Formula	Symmetry	Case	Functional	Remark	Calculated E_gap [eV]
Al4PdSi (110)	I41/amd	thickness t = 6.3 Å	HSE06	-	0.00
SmLaN2	P4/mmm	-	HISS	doubtful: the run may have ended in a false, metastable or unconverged electronic or spin state	0.00
TiPdZn2	F-43m	-	HSE06	-	0.00
Mg2ZnN2	C2/m	(100) surface, 18.5 Å film	HSE06	-	1.68
silicon mononitride (SiN)	Pnnm	-	r2SCAN	-	2.06
ZnPdMg3	C2/m	-	r2SCAN+SOC	-	0.00
Ti2RuSi2	-	(100) film, about 9 Å thick (on the ordered crystal's own axes)	HSE06	-	0.00
VZrHfTe6	R3	-	r2SCAN+D3(BJ)	-	0.00
Cu2NiRu (11-20)	R3m	thickness t = 6.4 Å	HSE03	-	0.00
AuPdPtTi	I-4m2	-	r2SCAN+SOC	-	0.00
Ga6PdRu5	Immm	-	HSE12s	-	0.00
ordered Mg0.4Zn0.6S0.6Te0.4	R3m	-	r2SCAN	-	1.12
Hg2Zn3SeTe4	R3m	(11-20) surface, 8.7 Å film	HISS	-	2.13
Ni6PdCo5 (010)	Cmmm	thickness t = 10.4 Å	PBEsol	-	0.00
Ti2MgC (11-20)	R-3m	thickness t = 9.2 Å	HSE06	-	0.00
CaRbBrI2	P21/m	-	HSE06	-	4.96
CuZn2BSe4	C2	-	HSE06	-	2.17
HgZnGeTe4	C2	-	evGW0@PBEsol	-	0.79
Co2Sc7Se2 (010)	Imm2	thickness t = 13.8 Å	r2SCAN	-	0.00
NiV	-	(110)-oriented film, film thickness ~9 Å, {100}-oriented with respect to the parent cubic axes	r2SCAN	-	0.00
HfPb4Ba2O8	I4/mmm	-	HSE06	-	1.80
CaSr3Ba2	Amm2	-	HISS	-	0.00
Ga2ZnPdSc4	-	(11-20)-oriented film, approx. thickness: 9 Å, orientation: {110} (parent cubic basis), substitution: Sn for outermost Ga	r2SCAN	-	0.00
Sn4CdTe5 (110)	I4	thickness t = 13.9 Å	HSE06	-	0.46
CsPdBr3	C2/m	(010) surface, 5.4 Å film	mBEEF	-	2.12
Mo3W2Nb2 (100)	C2/m	thickness t = 9.9 Å	r2SCAN	-	0.00
Ru2YbGe2 (100)	I4/mmm	thickness t = 8.4 Å	PBEsol	-	0.00
Ga2CoZr (001)	Cmcm	thickness t = 9.5 Å	GAM	-	0.00
TaMo3Se6Te2	Cm	-	rev-vdW-DF2	-	0.00
Fe2GeO5	Cmcm	(010) surface, 9.8 Å film	HSE06	doubtful	1.70
HfTiCu	-	(110) film, about 11 Å thick, with Au for the outermost Cu	PBEsol+DMFT	-	0.00
tin sesquiselenide (Sn2Se3)	Pnma	-	HSE06	-	0.89